At the HSE06 level, Cs₂Cu₄TiMoTe₄Se₄ (C2) shows a calculated direct band gap of 1.10 eV and a calculated band gap including spin-orbit coupling of 1.10 eV.